Calculated properties

When monoclinic In2Co2Y3La (Cm) (+2% biaxial strain in the (001) plane) is calculated with GGA-PBEsol, the average volume per atom is 24.1 A^3/atom.